Formula  Space group  System  Functional  Remark  Workfunction [eV]
orthorhombic Hf1 Sc5 Zn6  Cmmm, no. 65  (010) surface, 14.0 Å slab  WC  -  2.97
tetragonal Ti1 W2  I4/mmm, no. 139  (001) surface, 14.2 Å slab  DFT (r2SCAN)  -  4.03
Rh2AgSn4  R-3m  (10-11) surface, 3.6 Å film  DFT-PBEsol  -  4.28
La3GaO  C2/m  (110) surface, 12.4 Å film  hybrid DFT (HSE06)  -  2.33
Cu1 Sr2  -  film, in (110) orientation,, thickness of about 8 Å, with substitution of the outermost Cu by Mg  hybrid DFT (HSE06)  -  2.95
tetragonal Ir4 Ni1 Y5  P4/mmm, no. 123  (110) surface, 7.1 Å slab  BLYP  -  2.86
TaW4Ir5  P4/mmm  (110) surface, 7.8 Å film  optB88-vdW  -  4.54
Y3Co2Sn3  C2/m  (010) surface, 10.8 Å film  DFT (r2SCAN)  -  4.26
orthorhombic As1 Mg1 Ni2  Cmcm, no. 63  (010) surface, 14.4 Å slab  mTASK  -  3.27
rhombohedral Hf1 N4 Nb1 Zr2  R-3m, no. 166  (11-20) surface, 8.0 Å slab  TM  -  3.41
cubic Au1 W1  Pm-3m, no. 221  (110) surface, 18.1 Å slab  DFT (LDA)  -  5.39
tetragonal Cu1 In1  I4/m, no. 87  (100) surface, 9.4 Å slab  DFT (r2SCAN)  -  4.16
Co3AuSn2  -  (10-10) film, about 11 Å thick (on the ordered crystal's own axes), with In for the outermost Sn  hybrid DFT (HSE06)  doubtful  4.24
Nb1 Ti1  -  film, in (110) orientation,, thickness of about 14 Å, with substitution of the outermost Nb by Ta  DFT-PBEsol  -  4.64
tetragonal Ba2 O4 Sc1  I4/mmm, no. 139  (001) surface, 19.8 Å slab  DFT (LDA)  -  4.50
FeRhSe2  P-4m2  sheet, 2 layers  r²SCAN+D3(BJ)  -  4.15
tetragonal Al4 Cu1 Mo1  P4/mmm, no. 123  (101) surface, 13.5 Å slab  hybrid DFT (HSE06)  doubtful: the cells may differ in a second way, such as a distortion that only some of them made, so their differences needn't come from the stated change  4.13
NaCl-type americium monophosphide  -  (001) surface, 8.4 Å slab  DFT (LDA)  -  3.85
Pt5Au4  I4/mmm  (100) surface, 8.5 Å film  vdW-DF3-opt2  -  5.51
hexagonal Cu3 Pt1  P63/mmc, no. 194  (0001) surface, 10.6 Å slab  DFT (r2SCAN)  -  5.14
orthorhombic Bi1 Sc1 Zr2  Cmcm, no. 63  (110) surface, 8.3 Å slab  DFT-PBEsol  -  3.53
tetragonal Hf2 Ir3 Mg1  P4/mmm, no. 123  (110) surface, 4.4 Å slab  MGGAC  -  4.23
Ag3Te2  P-421m  (001) surface, 5.1 Å film  BLYP  -  4.77
β-LiSn  -  (001) surface, 10.7 Å slab  DFT-PBEsol  -  3.86